| Formula | Symmetry | Case | Functional | Remark | Result |
|---|---|---|---|---|---|
| gas-phase reaction CH3C(CH3)NCHCH2 → CH3C(CH2)NCHCH2 + H | - | - | r2SCAN-D4//PBE0-D3(BJ) | not checked against measurements | reaction enthalpy at 298 K 330.8 kJ mol⁻¹ |
| Ge(110):F (1 F per top Ge) | - | etch step (*Ge)(*GeF)GeF2 + HF(g) → (*GeF)GeF3 + *GeH (HF breaking the Ge-Ge back bond; once the site has reacted with 1 F2), periodic slab with a lateral area of 1.36 nm² | rev-vdW-DF2//r2SCAN+rVV10 | r2SCAN+rVV10 missed its lab check on barriers | forward barrier from the adsorbed state 1.09 eV; ΔE_TS vs. isolated reactants 0.71 eV; backward barrier 1.04 eV |
| OH-terminated α-cristobalite SiO2(101) with 4.9 single Si-OH groups per nm² | - | band of the torsion of OH bonded to Ta (mixed with the Ta-O stretch of OH bonded to Ta; the higher in wavenumber of 2 such; one mode per cell) at the reacting site before the step Ta-O-H* + HfCl4 → Ta-O-HfCl3* + HCl (earlier: TaCl5 binds at O-H and loses Cl as HCl, then H2O replaces the grafted group's Cl with OH, releasing HCl (four times)), lateral cell size 1.6 nm² | rev-vdW-DF2 | not checked against measurements; less sure, as it couples to atoms that were held | integrated IR absorption intensity per cell, polarised along the surface normal 19 km/mol |
| monoclinic O2Zr | - | Sc-Ge pair (Sc(Zr)–Ge(Zr)), charge 0, spin 1/2, about C1 symmetry, nucleus: Zr with 7 O at 2.04 to 2.33 Å, 2.17 Å from the atom with the most spin | HSE06 | a lower, rearranged state exists; the isotropic part is numerically unsure by about 3 MHz; the isotropic part lacks core polarization | ⁹¹Zr isotropic hyperfine coupling constant 13.5 MHz |
| an extra Y atom in organosilicate glass (SiCOH) with one methyl group to three Si | - | Fermi level at mid-gap | r2SCAN+rVV10 on r2SCAN geometries | not checked against measurements; the glass is a bond-switching model; a higher charge may be more stable | equilibrium charge state 1 e |
| In-Zn-O in the amorphous phase (In:Zn at. ratio 1:3) | - | O atom (neighbours Zn at 2.01 Å (which has 4 O), Zn at 2.05 Å (4 O), Zn at 2.06 Å (4 O), In at 2.18 Å (5 O)), pristine structure from quench run 5 | LAK ΔSCF on r2SCAN geometries | not checked against measurements; a learned potential made the glass | oxygen 1s core-level binding energy minus its mean value in the film without defects 0.13 eV |
| hafnium oxide (HfO2) | Pca21 | In dopant on a Hf site, charge -2, spin 1/2, about C1 symmetry, nucleus: O with 3 Hf at 2.08 to 2.17 Å, 2.53 Å from the atom with the most spin | DD-PBE0 on HSE06 geometries | this charge is never the stable one; the electron may be partly the host's own | a_iso(¹⁷O) -56.5 MHz; A_dip(¹⁷O) (A∥ = A_iso + 2A_dip) -4.86 MHz; Voronoi spin population of the atom 0.058 electrons |
| In-Ga-O in the amorphous phase (In:Ga at. ratio 2:1) | - | O atom (bonded to 3 In at 2.11 to 2.18 Å), pristine structure from quench run 7 | r2SCAN | such values missed their lab check; a learned potential made the glass | nuclear quadrupole coupling constant C_Q of ¹⁷O 6.00 MHz; electric field gradient asymmetry parameter 0.63 |
| zinc-blende SeZn | F-43m | Mn interstitial | DD-RSH-CAM | a lower state may be missing; this method missed its lab check on levels | zero-phonon line (ZPL) for hole capture at q = +1 2.85 eV; lattice reorganization energy λ (h⁺ capture, initial q = +1) 1.02 eV; mean phonon energy E_ph for capture of a hole by the +1 charge state 20 meV; lower limit on the Huang–Rhys factor for hole capture by a center of charge +1 52.1; classical hole capture barrier (q = +1) 0.83 eV; PL peak position for radiative hole capture by the +1 charge state 1.84 eV |
| H interstitial close to the Si(001)/Si4O5N2 interface | - | 0.0 Å from interface 1 in a-Si4O5N2, bonded to 1 Si for q = +1 and to 1 Si for q = -1 | HSE06 | one site in one model | net spin magnetic moment in charge state +1 0.00 Bohr magnetons; shortest bond length of the H atom, to Si, charge state +1 1.478 angstrom; IAO partial charge on H (charge state +1) -0.12 e |
| CSi | F-43m | substitutional V on the Si site at the C-core 90° Shockley partial, Burgers vector 1/6⟨112⟩, line along ⟨110⟩, glide plane (111), core structure: glide set, with the double-period reconstruction, one defect per 12.3 Å of line | r2SCAN | - | d_min(V–X) in bulk, X = any neighboring atom, charge state +1 1.92 angstrom; net charge on the vanadium atom from Löwdin population analysis, for the bulk defect with total charge +1 1.18 e |
| near-interface Si vacancy at nitrided SiO2 on the polar faces of 4H-SiC | - | 6.4 Å into the 4H-SiC from interface 2, the C face, (000-1), of 4H-SiC against nitrided SiO2, at a site bonded to 4 C | TASK | one site in one model; the defect moves or rebonds away from this site; the same calculation in HSE06 missed its lab check | (+2/+1) charge transition level above the VBM of 4H-SiC 1.06 eV; (+1/0) charge transition level above the VBM of 4H-SiC 1.87 eV; (0/-1) charge transition level above the VBM of 4H-SiC 0.92 eV |
| clean Ru(0001) surface | - | band of the antisymmetric C-H stretch of CH3 bonded to three Ru (2 modes per cell) at the reacting site after the step InMe3 → InMe2* + Me*, lateral cell size 1.0 nm² | rev-vdW-DF2 | such values missed their lab check in r2SCAN+rVV10; the product may have lower forms | harmonic vibrational frequency (intensity-weighted average) 2761 1/cm |
| gas-phase dissociative ionization e⁻ + Pd(OH)(Me-amd) → Pd(Me-amd) + OH⁺ + 2 e⁻ | - | Me-amd: N,N'-dimethylacetamidinato | B2GP-PLYP-D3(BJ)//ωB97X-D3(BJ) | not checked against measurements | thermochemical threshold E_th(0 K) 15.98 eV |
| Pd2Si | P-62m | Sb migration by the vacancy mechanism, on Pd's site, paired with a vacancy of Pd | r2SCAN | - | Bader charge of Sb in the lowest-energy configuration 0.37 e; magnetic moment of the antimony atom in the minimum-energy configuration 0 Bohr magnetons; ground-state relaxation volume 10.0 Å3; shortest Sb–Pd interatomic distance in the most stable configuration 2.61 angstrom; shortest Sb–Si interatomic distance in the most stable configuration 2.87 angstrom |
| reaction Co(CF3)(CO)4(g) + e⁻ → Co(CO)4(g) + CF3⁻(g) | - | - | r2SCAN-D4//ωB97X-D3(BJ) | not checked against measurements; the double hybrid and the other functionals disagree | thermochemical threshold E_th(0 K) 0.59 eV |